Q: What does vdW-DF3-opt1 give for Rh2AgZn3 in Cmmm (remark: doubtful: it includes the strain energy of another functional's geometry)?
A: The enthalpy of formation is -0.3 eV/atom.

Q: What does WC give for the (311) surface of MoCr in Fd-3m, no. 227 (t_film = 7.2 Å) (remark: doubtful: it includes the strain energy of another functional's geometry)?
A: The E_surf is 3.7 J m-2.

Q: What does HSE give for the (10-10) surface of HfCuZn in P-62m, no. 189 (t_film = 17.5 Å)?
A: The calculated Eg is 0.0 eV.

Task: estimate the r²SCAN result for the (11-20) surface of Ga3N2P in P3m1 (10.2 Å film).
Answer: electron affinity (EA) 4.3 eV

Q: What does GGA-PBEsol give for the (10-10) surface of Cd6S2Se3Te in P31m, no. 157 (t_film = 12.9 Å)?
A: The E_surf is 0.3 J m-2.

Q: What does GGA-PBEsol give for the (001) surface of Pb2CdS3 in Immm (6.1 Å film)?
A: The calculated Eg is 0.0 eV.

Task: estimate the HSE result for Zr3Mo3N4 in R32, no. 155.
Answer: N(E) within ~0.4 eV of EF 0.371 states/eV per atom

Task: estimate the HSE result for the (110) surface of Nb5Mo4Ru in P4/mmm, no. 123 (t_film = 4.5 Å).
Answer: vacuum work function 4.5 eV

Q: What does r²SCAN+SOC give for a neutral silicon vacancy (site 2 of 2) in Ba2ZnSi3 in Fmmm, no. 69 (24-atom supercell, referenced to the pure elements)?
A: The E_form is 2.0 eV.

Q: What does DFT-LDA give for the (010) surface of BiVO4 in Pbcn (17.8 Å film)?
A: The electron affinity (EA) is 5.2 eV.

Q: What does HSE give for a neutral rubidium vacancy in Rb2RhF6 in P-3m1, no. 164 (calculated in a cell of 27 atoms)?
A: The calculated largest spacing between adjacent energy levels near the Fermi level is 2.217 eV, the calculated highest occupied to lowest unoccupied eigenvalue gap is 0.000 eV, the total spin magnetic moment of the cell is 4 μ_B and the maximum local spin moment is 0.846 μ_B.

Task: estimate the r²SCAN+D4+SOC result for the (101) surface of BeAg2I4 in I-42m, no. 121 (t_film = 16.7 Å).
Answer: electron affinity (EA) 3.2 eV